[r2SCAN+rVV10] Ag₆RhBr₁₂ (space group R3̄, No. 148): electrons per atom (filled shells, Ag 4d) = 9.8, band centre from the Fermi level (filled shells, Ag 4d) = -3.14 eV, electrons per atom (filled shells, Rh 4d) = 7.8, band centre from the Fermi level (filled shells, Rh 4d) = -2.57 eV, electrons per atom (filled shells, Br 4p) = 5.4, band centre from the Fermi level (filled shells, Br 4p) = -2.70 eV